Ni4AgSb [C2/m] | DFT-r2SCAN | lattice constant a 4.461 Å | lattice constant b 8.060 Å | lattice constant c 4.437 Å | density 9.880 g/cm³ | mean distance to the nearest neighbour 2.570 Å | β of the conventional cell 101.9 °